Calculated properties

Formula & Symmetry & Case & Functional & Remark & Result \\
\hline
monoclinic CoRuAs$_{2}$ & P2$_{1}$/m & - & PET-OMat-S (machine-learned potential) & - & modulus of rigidity (Hill average) 69.90 GPa; E$_{Hill}$ 182.9 GPa; Poisson's ratio (Voigt–Reuss–Hill average) 0.308; polycrystalline P-wave velocity 5.357 km s⁻¹; speed of sound (shear waves, polycrystal) 2.820 km s⁻¹; θ$_{D}$ from the mean sound velocity 383.8 K \\
Rb2CaSe2O8 & R-3m & on the lattice of Rb2PbSe2O8 & r2SCAN & - & modulus of rigidity (Hill average) 17.50 GPa; E$_{Hill}$ 44.82 GPa; elastic stiffness c11 60.09 GPa; elastic stiffness c12 29.10 GPa; elastic stiffness c13 16.29 GPa \\
orthorhombic Co$_{3}$Pd$_{4}$Ni & Pmm2 & - & PET-OMat-S (machine-learned potential) & - & modulus of rigidity (Hill average) 56.28 GPa; E$_{Hill}$ 151.1 GPa; Poisson's ratio (Voigt–Reuss–Hill average) 0.343; polycrystalline P-wave velocity 4.768 km s⁻¹; speed of sound (shear waves, polycrystal) 2.333 km s⁻¹; θ$_{D}$ from the mean sound velocity 329.5 K \\
tetragonal SnGe$_{2}$Si$_{13}$ & P$\bar{4}$2m & - & MACE-MPA-0 (machine-learned potential) & - & modulus of rigidity (Hill average) 42.68 GPa; E$_{Hill}$ 108.8 GPa; elastic stiffness c11 119.9 GPa; elastic stiffness c12 59.00 GPa; elastic stiffness c13 61.00 GPa; elastic stiffness c33 120.7 GPa \\
cubic TaNi$_{2}$ & Fd$\bar{3}$m & - & EAM (force field) & - & modulus of rigidity (Hill average) 70.67 GPa; E$_{Hill}$ 186.4 GPa; elastic stiffness c11 248.9 GPa; elastic stiffness c12 133.2 GPa; elastic stiffness c44 80.81 GPa; Poisson's ratio (Voigt–Reuss–Hill average) 0.319 \\
SrCaCu4O6 & P21/m & - & PBEsol & - & modulus of rigidity (Hill average) 23.19 GPa; E$_{Hill}$ 61.69 GPa; Poisson's ratio (Voigt–Reuss–Hill average) 0.330; polycrystalline P-wave velocity 4.237 km s⁻¹; speed of sound (shear waves, polycrystal) 2.133 km s⁻¹ \\
ScOs2 & Fd-3m & on the lattice of NpOs2 & MACE-MPA-0 (machine-learned potential) & - & modulus of rigidity (Hill average) 81.21 GPa; E$_{Hill}$ 214.7 GPa; elastic stiffness c11 307.0 GPa; elastic stiffness c12 148.4 GPa; elastic stiffness c44 82.50 GPa; Poisson's ratio (Voigt–Reuss–Hill average) 0.322 \\
tetragonal Zn$_{3}$NbAu$_{4}$ & P4/mmm & - & PET-MAD-S 1.6 (machine-learned potential) & - & modulus of rigidity (Hill average) 28.35 GPa; E$_{Hill}$ 79.01 GPa; elastic stiffness c11 154.2 GPa; elastic stiffness c12 104.1 GPa; elastic stiffness c13 119.2 GPa; elastic stiffness c33 125.1 GPa \\
rhombohedral InB$_{6}$Sb$_{7}$ & R3 & - & SevenNet-0+D3(BJ) (machine-learned potential) & - & modulus of rigidity (Hill average) 28.39 GPa; E$_{Hill}$ 78.07 GPa; elastic stiffness c11 145.5 GPa; elastic stiffness c12 83.72 GPa; elastic stiffness c13 80.72 GPa; elastic stiffness c33 155.7 GPa \\
monoclinic Cd$_{4}$HgTe$_{2}$Se$_{3}$ & Cm & - & SevenNet-l3i5 (machine-learned potential) & - & modulus of rigidity (Hill average) 12.46 GPa; E$_{Hill}$ 33.67 GPa; elastic stiffness c11 58.76 GPa; elastic stiffness c12 30.03 GPa; elastic stiffness c13 25.12 GPa; elastic stiffness c33 61.55 GPa \\
triclinic C$_{14}$H$_{4}$F$_{6}$N$_{4}$ & P$\bar{1}$ & - & r²SCAN+D3(BJ) & - & modulus of rigidity (Hill average) 4.69 GPa; E$_{Hill}$ 12.46 GPa; Poisson's ratio (Voigt–Reuss–Hill average) 0.328 \\
tetragonal Co$_{4}$Ga & I4/m & - & MACE-MPA-0 (machine-learned potential) & - & modulus of rigidity (Hill average) 69.88 GPa; E$_{Hill}$ 184.6 GPa; elastic stiffness c11 247.2 GPa; elastic stiffness c12 122.4 GPa; elastic stiffness c13 141.2 GPa; elastic stiffness c33 240.9 GPa \\
tetragonal NaAlSe$_{2}$ & I4/mcm & - & PBEsol+D3(BJ) & - & modulus of rigidity (Hill average) 20.24 GPa; E$_{Hill}$ 51.75 GPa; elastic stiffness c11 52.40 GPa; elastic stiffness c12 34.15 GPa; elastic stiffness c13 15.22 GPa \\
cubic LiNbRuGe & F$\bar{4}$3m & cell parameters taken from LiNbRuSi & PET-OMat-S+D3(BJ) (machine-learned potential) & - & modulus of rigidity (Hill average) 99.38 GPa; E$_{Hill}$ 258.3 GPa; elastic stiffness c11 296.3 GPa; elastic stiffness c12 174.3 GPa; elastic stiffness c44 137.8 GPa; Poisson's ratio (Voigt–Reuss–Hill average) 0.300 \\
Ca2PtO4 & Cmmm & - & WC & - & modulus of rigidity (Hill average) 54.41 GPa; E$_{Hill}$ 140.0 GPa; Poisson's ratio (Voigt–Reuss–Hill average) 0.287; polycrystalline P-wave velocity 5.684 km s⁻¹; speed of sound (shear waves, polycrystal) 3.107 km s⁻¹ \\
tetragonal MgCdO$_{2}$ & P4/nmm & - & SevenNet-l3i5 (machine-learned potential) & - & modulus of rigidity (Hill average) 56.77 GPa; E$_{Hill}$ 149.4 GPa; elastic stiffness c11 228.1 GPa; elastic stiffness c12 91.01 GPa; elastic stiffness c13 95.61 GPa; elastic stiffness c33 199.1 GPa \\
Cu2SiSe3 & Cm & Cm order & PET-OMat-S (machine-learned potential) & - & modulus of rigidity (Hill average) 15.46 GPa; E$_{Hill}$ 42.55 GPa; highest Gamma-point phonon wavenumber of the calculated cell 391.5 cm^-1; ΔE relative to the Cc configuration 91.07 meV atom⁻¹; Poisson's ratio (Voigt–Reuss–Hill average) 0.377; polycrystalline P-wave velocity 3.941 km s⁻¹ \\
tetragonal CdB$_{2}$O$_{4}$ (cadmium metaborate) & I4/m & - & MACE-MPA-0 (machine-learned potential) & - & modulus of rigidity (Hill average) 39.21 GPa; E$_{Hill}$ 92.65 GPa; elastic stiffness c11 112.7 GPa; elastic stiffness c12 10.11 GPa; elastic stiffness c13 -18.29 GPa; elastic stiffness c33 293.8 GPa \\
rhombohedral Au$_{2}$AlGaO$_{4}$ & R$\bar{3}$m & cell parameters taken from Ag$_{2}$AlGaO$_{4}$ & GAM & - & modulus of rigidity (Hill average) 60.37 GPa; E$_{Hill}$ 158.3 GPa; elastic stiffness c11 237.6 GPa; elastic stiffness c12 84.29 GPa; elastic stiffness c13 69.48 GPa \\
cubic Pt$_{7}$Co & Fm$\bar{3}$m & - & HSE06 & doubtful & modulus of rigidity (Hill average) 100.1 GPa; E$_{Hill}$ 265.7 GPa; elastic stiffness c11 349.5 GPa; elastic stiffness c12 208.6 GPa; elastic stiffness c44 126.7 GPa; Poisson's ratio (Voigt–Reuss–Hill average) 0.327 \\
rhombohedral CdZrO$_{3}$ (cadmium zirconate) & R$\bar{3}$ & - & MACE-MPA-0 (machine-learned potential) & - & modulus of rigidity (Hill average) 38.65 GPa; E$_{Hill}$ 105.7 GPa; elastic stiffness c11 230.6 GPa; elastic stiffness c12 131.5 GPa; elastic stiffness c13 84.49 GPa; elastic stiffness c33 169.4 GPa \\
tetragonal Mn$_{2}$CoPd$_{9}$ & P4/mmm & - & PET-OMat-S (machine-learned potential) & - & modulus of rigidity (Hill average) 55.10 GPa; E$_{Hill}$ 146.8 GPa; elastic stiffness c11 185.1 GPa; elastic stiffness c12 127.0 GPa; elastic stiffness c13 124.7 GPa; elastic stiffness c33 183.9 GPa \\
hexagonal W$_{4}$GeC$_{2}$As & P$\bar{6}$m2 & - & MACE-MPA-0 (machine-learned potential) & - & modulus of rigidity (Hill average) 87.02 GPa; E$_{Hill}$ 231.3 GPa; elastic stiffness c11 332.8 GPa; elastic stiffness c12 132.5 GPa; elastic stiffness c13 188.7 GPa; elastic stiffness c33 355.8 GPa \\
tetragonal CH$_{4}$N$_{2}$S (thiocarbamide) & P4/nmm & - & rev-vdW-DF2 & - & modulus of rigidity (Hill average) 8.24 GPa; E$_{Hill}$ 21.90 GPa; elastic stiffness c11 29.12 GPa; elastic stiffness c12 12.28 GPa; elastic stiffness c13 16.97 GPa \\